DFT results

ScInGa2N4 (scandium indium gallium nitride) (space group Pm)
functional: PBE
calculated lowest direct bandgap: 1.452 eV

Ba2BiTaO6 (barium bismuth tantalum oxide) (space group R-3), +2% (0001) biaxial strain
functional: revTPSS
atomic volume: 16.3 Å³ per atom